DFT results

Within HSEsol, Pb substituting for In in Zr5In (P-62m) (1 in 6) is found to have a density of electronic states g(E) within roughly 0.4 eV on either side of the Fermi level of 0.656 states/eV per atom. Experimentally, Nb (Im-3m) has a mean surface energy of 2.1 J/m² (high temperature, near melting point). a (10-10)-oriented Nb surface (P6_3/mmc) (film thickness 4.7 Å) was studied in DFT-PBEsol, where its E_surf equals 2.28 J/m2. S_Te[0] in MgZn5S5Te (P3m1) (48-atom supercell) was studied in DD-r²SCANH, where its theoretical largest spacing between adjacent energy levels near the Fermi level equals 2.173 eV and its theoretical E_LUMO − E_HOMO equals 2.173 eV. Within DFT-PBEsol, Mo_Ti in Ti2InAl (P4/mmm) (substituted fraction x = 1/16) is found to have a density of electronic states g(E) within roughly 0.4 eV on either side of the Fermi level of 0.798 states/eV per atom. Within r²SCAN+rVV10, v_Co[0] (site 2 of 2) in Co4PtAl5 (P4/mmm) (supercell size: 40 atoms, reference: pure elements) is found to have an E_form of 1.37 eV. Within DFT-PBEsol, v_Au[0] (site 3 of 5) in Au14AgAl (P4/mmm) (32-atom supercell) is found to have a density of electronic states g(E) within roughly 0.4 eV on either side of the Fermi level of 0.295 states/eV per atom. a (100)-oriented CaTi2Ir2 surface (I4/mmm) (film thickness 4.2 Å) was studied in DFT-HSE06, where its density of electronic states g(E) within roughly 0.2 eV on either side of the Fermi level equals 0.579 states/eV per atom. C_N (6-fold site) in SrN (C2/m) (substituted fraction x = 1/16) was studied in DFT-PBEsol, where its ΔE_sub equals 3.73 eV. Fr2SnI4 (I4/mmm) was studied in MS0, where its theoretical E_g (direct) equals 0.994 eV. V_Pd[0] (12-fold site) in MgPd7Sb2As2 (C2/m) (48-atom supercell) was studied in DFT-PBEsol, where its density of electronic states g(E) within roughly 0.4 eV on either side of the Fermi level equals 0.452 states/eV per atom. Cd4STe3 (Pmn2_1) was studied in PET-OMat-S (machine-learned potential), where its formation enthalpy equals -0.50 eV atom⁻¹. In_Zn in ZnSbI (C2/c) (substituted fraction x = 1/10) was studied in r²SCAN+D3(BJ) (remark: doubtful: the k-mesh, or the interpolation on it, may be too coarse), where its lattice parameter a equals 4.694 Å and its c equals 4.191 Å.